DFT results

Be on Ga's site next to a vacancy of As in zinc-blende GaAs (F-43m) (charge +1, spin 1/2, about Cs symmetry, nucleus: Ga with 4 As at 2.45 to 2.48 Å, 4.04 Å from the atom with the most spin, mean of 2 alike) was studied in DD-PBE0 on HSE06 geometries (remark: this charge is never the stable one), where its Voronoi spin population of the atom equals 0.016 electrons.

Within PW6B95-D3(BJ)//ωB97X-D3(BJ) (ωB97X-V for some structures), the reactant complex of the gas-phase ligand exchange Ni(tmeda)Cl2 + SiH2I2 → Ni(tmeda)ClI + SiH2ClI (triplet; tmeda: tetramethylethylenediamine) (remark: not checked against measurements) is found to have a relative enthalpy ΔH at 298 K (isolated reactants taken as zero) of -35.4 kJ/mol.

Within rev-vdW-DF2//r2SCAN+rVV10, the etch step (*Ge)SiF3 + H2O(g) → *GeH + SiF3(OH)(g) (H2O breaking the last Si-Ge back bond) on Ge(111), with one H on each top Ge atom (1.25 nm² cell) (remark: not checked against measurements) is found to have an adsorption energy E_ads before reaction (negative = exothermic) of -0.17 eV, a reaction energy from separated reactants to separated products of -0.60 eV, a ΔE_rxn from isolated reactants to adsorbed products (before desorption) of -0.83 eV and a desorption energy of the gas-phase product of 0.23 eV.

Within rev-vdW-DF2, the band of the twist of CH2 bonded to two C (mixed with the rock of CH3 bonded to C; bend of CH bonded to two C and Ru; one mode per cell) at the reacting site before the step O-H* + O-Ru(EtCp)* → (O)2Ru* + EtCpH (earlier: Ru(EtCp)(dmpd) binds at O-H and loses dmpd as Hdmpd; dmpd = 2,4-dimethylpentadienyl) on amorphous SiO2 slab bearing 4.1 OH per square nanometer of surface (cell area 1.5 nm²) (remark: such values missed their lab check in r2SCAN+rVV10; one small patch, and a learned potential made the glass) is found to have a harmonic frequency of 1247 cm⁻¹.

Within r2SCAN+rVV10//rev-vdW-DF2, SiH3CH3 on Si-terminated NbSi2(10-12) with 16.3 F atoms per nm² preadsorbed (surface cell area 1.53 nm²) (remark: the same calculation in rev-vdW-DF2 missed its lab check on clean surfaces; the surface itself rearranges; it may split as it lands; the layer has a lower arrangement that the search missed; may include a further rebuilding of the surface) is found to have an adsorption energy ΔE_ads (exothermic negative) of -0.33 eV.

Within r2SCAN+rVV10, the etch step *HfF3 + HF(g) → *HfF3-F + H (on 1 OH), where F is shared with Hf (HF splitting its H-F bond; once the site has reacted with 3 HF) on clean (001) facet of m-HfO2 (1.06 nm² surface cell) (remark: not checked against measurements; the surface is metastable, as it has a lower form) is found to have an E_ads before reaction (negative = bound) of -0.67 eV and a reaction energy with the separated reactants as the zero of energy of -1.44 eV.

O_N at a c-type screw threading dislocation in AlN (P6_3mc) (Burgers vector b = [0001], ξ ∥ [0001], most stable core structure found, defect spacing of 10.0 Å along the dislocation line) was studied in HSE06 on r2SCAN geometries (remark: the same calculation in r2SCAN missed its lab check in Si), where its defect–dislocation binding energy at E_F = E_V + 1.8 eV, positive for attraction equals 1.61 eV and its defect–dislocation binding energy at E_F = E_V + 3.94 eV, positive for attraction equals 2.80 eV.

the aqueous [Fe(C6H5N3)2(H2O)4]³⁺ ion (octahedral, sextet, ligand bound by 2 ring N, protonated at ring N ×2; ligand, in any protonation state: benzotriazole) was studied in ωB97M-V/SMD//B3LYP-D4 with no outer waters, where its HOMO energy level (E_HOMO) equals -9.524 eV, its lowest unoccupied molecular orbital (LUMO) energy (state may be diffuse) equals -2.731 eV, its Gibbs energy of solvation in a continuum solvent equals -1550.3 kJ/mol and its electric dipole moment with respect to the center of mass equals 19.52 D.

A Pd interstitial defect (Pd_i) in Dy2O3 (Ia-3) was studied in DD-RSH-CAM (remark: a lower state may be missing; less sure for a partly filled d or f shell; the host's gap may be too wide; this method missed its lab check), where its (3+/4+) thermodynamic transition level above the valence band edge equals 1.37 eV, its (3+/4+) thermodynamic transition level below the conduction band edge equals 5.36 eV, its (2+/3+) thermodynamic transition level above the valence band edge equals 1.61 eV, its (2+/3+) thermodynamic transition level below the conduction band edge equals 5.11 eV, its (+/2+) thermodynamic transition level above the valence band edge equals 2.90 eV and its (+/2+) thermodynamic transition level below the conduction band edge equals 3.83 eV.

Within transition-state theory on rev-vdW-DF2//r2SCAN+rVV10, the ligand transfer Cl* + H(Me2amd) → Me2amd* + HCl (Me2amd = N,N'-dimethylacetamidinate), which hands Me2amd to a top La atom (originally bonded to 8 Cl) on (10-10) facet of LaCl3 (1.96 nm² surface cell) (remark: r2SCAN+rVV10 missed its lab check on barriers; a lower path may exist; the products lie above the transition state) is found to have a log10 of the reaction rate per free site (s⁻¹) from the gas at 1 Torr and 250 °C of -3.3, a log10 of the reaction rate per free site (s⁻¹) from the gas at 1 Torr and 350 °C of -2.8, a log10 of the rate constant (s⁻¹) from the adsorbed state at 150 °C of -5.5, a log10 of the rate constant (s⁻¹) from the adsorbed state at 250 °C of -2.0 and a log10 of the rate constant (s⁻¹) from the adsorbed state at 350 °C of 0.4.

wurtzite ZnO with Na on 4.17% of the cation sites and compensating vacancies on 2.08% of the O sites (stress-free, one quasi-random Zn46Na2O47 cell, uniform polarization reversal through the layered hexagonal structure) was studied in r2SCAN+rVV10 (remark: this method missed its lab check; real films switch at far lower fields), where its intrinsic E_c from the steepest slope of the path (forward) equals 15.4 MV/cm and its intrinsic coercive field for backward switching, from the steepest slope of the energy path equals 15.8 MV/cm.

Within ωB97X-D3(BJ), the reactant complex of the gas-phase abstraction Ir(Me-amd)(CO)2 + NH2 → Ir(CH3NC(CH3)NCH2)(CO)2 + NH3 (doublet; Me-amd: N,N'-dimethylacetamidinate) is found to have an entropy change from the isolated reactants at 298 K and 1 bar of -159.2 J/(mol K), a length of the extra iridium-nitrogen bond connecting the two reaction partners of 1.96 angstrom, a Mayer bond order for the additional inter-reactant Ir-N bond of 0.99, a q_Hirshfeld (first reactant fragment) of 0.10 e and a net spin population on the first reactant fragment of 0.78.

cerium-doped zinc blende Zn0.67Mg0.33O, 4.17% of cation sites, with vacancy compensation on 4.17% of cation sites (cell and ions relaxed to zero stress, single Zn28Mg16Ce2O48 SQS cell) was studied in GGA-PBEsol (remark: not checked against measurements), where its energy referenced to the wurtzite polymorph equals 24.5 meV per formula unit.

Within HSE06 on r2SCAN geometries, a Ga atom (bonded to 4 O; 3.14 Å from the defect) at interstitial H (charge -1; as H on metal; nearest metals Ga at 1.6 Å, Zn at 1.8 Å, In at 2.5 Å, Zn at 2.7 Å and Ga at 3.1 Å) in amorphous In-Ga-Zn oxide (In:Ga:Zn = 4:1:1) (remark: such values missed their lab check; a learned potential made the glass; usually not the lowest form at this charge; includes a lasting rearrangement of the glass; the sign means little, as η is near 1) is found to have a C_Q(⁷¹Ga) of -12.5 MHz.

A Cd dopant on a Zr site (Cd_Zr) in PbZrO3 (Pbam) was studied in r²SCAN, where its unpaired electron number in the q = -1 state equals 1 and its unpaired electron number in the q = -2 state equals 0.0.

the gas-phase ligand exchange Co(acac)2 + SiH(CH3)3 → CoH(acac) + Si(CH3)3(OC(CH3)(CHC(CH3)(O))) (acac: acetylacetonate) was studied in ωB97M-V//ωB97X-D3(BJ), where its Eckart transmission coefficient for the highest-energy transition state at 100 °C equals 1, its Eckart transmission coefficient for the highest-energy transition state at 200 °C equals 1, its Eckart transmission coefficient for the highest-energy transition state at 300 °C equals 1 and its Eckart transmission coefficient for the highest-energy transition state at 400 °C equals 1.

Within HSE, a Bi dopant on a Sc site (Bi_Sc) in cubic Sc2O3 (Ia-3) (site 8a, first coordination shell 6 × O, average site–O distance 2.12 Å) is found to have a d_min(Bi–O), q = +2 of 2.08 angstrom, an off-center distance of the Bi dopant, charge state +2 of 0.01 angstrom, a d_min(Bi–O), q = 0 of 2.29 angstrom, an off-center distance of the Bi dopant, charge state 0 of 0.01 angstrom, a d_min(Bi–O), q = -2 of 2.28 angstrom and an off-center distance of the Bi dopant, charge state -2 of 0.61 angstrom.

A K interstitial defect (K_i) in cubic La2O3 (Ia-3) (each chemical potential set to the energy per atom of the pure element) was studied in HSE (remark: a lower state may be missing; not checked against measurements), where its ΔH_f (E_F = E_VBM + E_g/2) equals 1.45 eV, its equilibrium charge state for a mid-gap Fermi level equals 1 e and its defect formation energy at the valence band maximum (q = +1) equals -1.02 eV.

A Tc dopant on an Al site (Tc_Al) in corundum (Al2O3) (spin-polarized, total moment 2 μB at charge state 0 and 1 μB at charge state -1) was studied in DD-r2SCAN, where its (-/0) thermodynamic transition level above the valence band edge equals 6.55 eV and its (-/0) thermodynamic transition level below the conduction band edge equals 3.60 eV.

oxygen vacancy near the a-La2O3/a-HfO2 interface (distance to interface 1 = 1.2 Å, in a-La2O3, nearest neighbors 1 × Hf, 3 × La) was studied in HSE (remark: one site in one model; this method missed its lab check), where its isotropic Hf-177 hyperfine coupling constant of the atom with the largest spin density, charge state +1 equals 177.0 MHz.

Sc migration by the vacancy mechanism in RhAl (Pm-3m) (on Rh's site, paired with a vacancy of Rh) was studied in r²SCAN (remark: this method missed its lab check; may not be converged with the cell's size; an upper bound), where its E_a for diffusion at constant c_v equals 3.55 eV.

Within HSE06-D3//r2SCAN+rVV10, Mo(CO)6 adsorbed on bare rutile SnO2(110) (coverage 0.78 per nm², intact) (remark: not checked against measurements; depends on the slab's thickness) is found to have an adsorbate binding energy E_b (more negative = stronger binding) of -1.16 eV.

A Sc–Cl defect pair (Sc_Zr–Cl_O) in baddeleyite (ZrO2) (charge -1, spin 1/2, on the O site with 3 Zr at a mean 2.09 Å, about C1 symmetry, nucleus: Zr with 7 O at 2.05 to 2.30 Å, 3.29 Å from the atom with the most spin) was studied in DD-PBE0 on HSE06 geometries (remark: hardly checked against measurements for such a metal; much of the isotropic part may be the PAW potential's error; the isotropic part is numerically unsure by about 3 MHz; the orbital term is left out, and may be large; the isotropic part lacks core polarization), where its isotropic ⁹¹Zr HFCC equals 5.69 MHz.

Within TASK, an N dangling bond (backed by two Si) with S in place of the N near the interface of Si3N4 on Si(001) (distance from interface 1 into the amorphous Si3N4: 0.4 Å) (remark: one site in one model; shallow levels aren't counted; its depth differs with its charge) is found to have a charge state of lowest formation energy over the whole Si band gap of 0.00 e.